DFT results

Compound, Space group, lab value, Functional, Result
U2Pt2In, "P4/mbm, tetragonal", -, r2SCAN, calculated density 14.41 g/cm^3; energy above the convex hull of competing phases -15 meV/atom; energy of cohesion 5.74 eV per atom; density of states at the Fermi level 1.02 per eV per atom
Fe2SiO4, Pnma, "density = 4.39 g/cm³ (olivine, 298 K)", r²SCAN+rVV10, calculated density 4.50 g/cm^3; energy above the convex hull of competing phases 103 meV/atom; energy of cohesion 5.77 eV per atom
FeTiSbO6, "P42nm, tetragonal", -, r²SCAN+U, calculated density 5.44 g/cm^3; energy above the convex hull of competing phases 6 meV/atom
Sr3Ir, "Pnma, orthorhombic", -, vdW-DF-cx, calculated density 5.61 g/cm^3; energy above the convex hull of competing phases 11 meV/atom; density of states at the Fermi level 0.57 per eV per atom
ZrCo4Ga3, "R-3m, rhombohedral", -, r2SCAN, calculated density 8.67 g/cm^3; energy above the convex hull of competing phases 48 meV/atom; energy of cohesion 4.41 eV per atom; density of states at the Fermi level 0.27 per eV per atom
Sb8S3, "R-3m, rhombohedral", -, r²SCAN+rVV10, calculated density 5.79 g/cm^3; energy above the convex hull of competing phases 58 meV/atom; energy of cohesion 2.94 eV per atom; density of states at the Fermi level 0.05 per eV per atom
K2HoF5, Pnma, -, r²SCAN+rVV10, calculated density 4.56 g/cm^3; energy above the convex hull of competing phases -13 meV/atom
BaLa2In2O7, P42/mnm, -, r2SCAN, calculated density 6.85 g/cm^3; energy above the convex hull of competing phases -6 meV/atom; energy of cohesion 5.70 eV per atom
Ir2Ge3, "R-3c, rhombohedral", -, r2SCAN, calculated density 11.09 g/cm^3; energy above the convex hull of competing phases 78 meV/atom; energy of cohesion 5.40 eV per atom; density of states at the Fermi level 0.61 per eV per atom
chalcopyrite MgGeP2, -, "MgGeP2 (sphalerite, F-43m): density = 2.92 g/cm³ (298 K, X-ray)", r²SCAN+rVV10, calculated density 3.01 g/cm^3; energy above the convex hull of competing phases 11 meV/atom; energy of cohesion 3.63 eV per atom
Sc3Mg3Pt2, P4/mmm, -, r2SCAN, calculated density 6.08 g/cm^3; energy above the convex hull of competing phases 67 meV/atom; energy of cohesion 4.25 eV per atom; density of states at the Fermi level 0.46 per eV per atom
GdAg3Br6, C2, -, r²SCAN+rVV10, calculated density 5.71 g/cm^3; energy above the convex hull of competing phases 24 meV/atom; energy of cohesion 3.35 eV per atom
TbGeO3Cl, "C2/m, monoclinic", -, r2SCAN, calculated density 5.98 g/cm^3; energy above the convex hull of competing phases 15 meV/atom
CaCo15(CO3)16, "R-3, rhombohedral", -, r²SCAN+U, calculated density 4.10 g/cm^3; energy above the convex hull of competing phases 5 meV/atom
CuGa3(NO2)4(NO3)16, "C2, monoclinic", -, r²SCAN+rVV10, calculated density 2.48 g/cm^3; energy above the convex hull of competing phases 3 meV/atom; energy of cohesion 3.78 eV per atom
NaInW2O8, "P2/c, monoclinic", density = 7.01 g/cm³ (single crystal), r2SCAN, calculated density 7.10 g/cm^3; energy above the convex hull of competing phases -31 meV/atom; energy of cohesion 5.78 eV per atom
La4PbSb2, "I-42d, tetragonal", -, r²SCAN+rVV10, calculated density 7.22 g/cm^3; energy above the convex hull of competing phases 6 meV/atom; energy of cohesion 4.82 eV per atom; density of states at the Fermi level 1.07 per eV per atom
Ca(OH)Cl, "P63mc, hexagonal", -, r²SCAN+rVV10, calculated density 2.46 g/cm^3; energy above the convex hull of competing phases -65 meV/atom; energy of cohesion 4.58 eV per atom
Hf3GaC, Pm-3m, -, r2SCAN, calculated density 11.80 g/cm^3; energy above the convex hull of competing phases 233 meV/atom; energy of cohesion 6.45 eV per atom; density of states at the Fermi level 0.40 per eV per atom
ilmenite-type CaSnO3, -, "CaSnO3 (perovskite type, Pnma): density = 5.572 g/cm³ (X-ray cell volume)", r2SCAN, calculated density 5.14 g/cm^3; energy above the convex hull of competing phases 12 meV/atom; energy of cohesion 5.23 eV per atom
AgHg2InTe4, "I-42m, tetragonal", -, r2SCAN, calculated density 6.77 g/cm^3; energy above the convex hull of competing phases 0 meV/atom; energy of cohesion 2.20 eV per atom; density of states at the Fermi level 0.00 per eV per atom
PdSe2O5, "C2/c, monoclinic", -, r²SCAN+rVV10, calculated density 4.98 g/cm^3; energy above the convex hull of competing phases -9 meV/atom; energy of cohesion 3.74 eV per atom
Ag2NiMnO4, "P2/c, monoclinic", -, r²SCAN+U, calculated density 6.93 g/cm^3; energy above the convex hull of competing phases -63 meV/atom
Ba2Ga2Ti4O13, C2/m, -, r²SCAN+U, calculated density 5.09 g/cm^3; energy above the convex hull of competing phases 19 meV/atom